First-principles data

| Crystal | Space group | System | Functional | Remark | Result |
|---|---|---|---|---|---|
| alpha-quartz SiO2 | P3221 | N on O's site next to interstitial Cu, charge +1, spin 1/2, about C1 symmetry, nucleus: O with 2 Si at 1.63 to 1.64 Å, 2.64 Å from the atom with the most spin | PBEsol on HSE06 geometries | - | isotropic ¹⁷O hyperfine coupling a -8.85 MHz; axial ¹⁷O hyperfine coupling b (A∥ = a + 2b) -2.73 MHz; quadrupole coupling eQVzz/h of ¹⁷O -4.81 MHz; net spin on the atom (in its Voronoi cell) 0.015 electrons |
| monoclinic hafnium dioxide | P2$_1$/c, No. 14 | As replacing Hf, charge 0, spin 1/2, about C1 symmetry, nucleus: O with 3 Hf at 2.13 to 2.23 Å and 1 As at 2.28 Å, 2.28 Å from the atom with the most spin | HSE06 | this charge is never the stable one | isotropic ¹⁷O hyperfine coupling a -42.0 MHz; axial ¹⁷O hyperfine coupling b (A∥ = a + 2b) -20.6 MHz; quadrupole coupling eQVzz/h of ¹⁷O -2.38 MHz; field-gradient asymmetry η 0.14; net spin on the atom (in its Voronoi cell) 0.129 electrons; net s spin on the atom (in its PAW sphere) 0.006 electrons |